Simulation summary

Within r2SCAN, a Zn atom (bonded to 3 O and 1 H; to 4 O without the defect; 1.72 Å from the defect) at an O vacancy holding two H (charge 0; as two H on metals; the missing O was bonded to 1 In, 1 Ga and 1 Zn; nearest metals Zn at 1.9 Å, Ga at 1.9 Å, In at 2.3 Å, Zn at 3.4 Å and Zn at 3.5 Å) in amorphous In-Ga-Zn-O (In:Ga:Zn = 5:1:6) (remark: such values missed their lab check; a learned potential made the glass) is found to have a quadrupole coupling C_Q of ⁶⁷Zn of -24.5 MHz and a field-gradient asymmetry η of 0.65.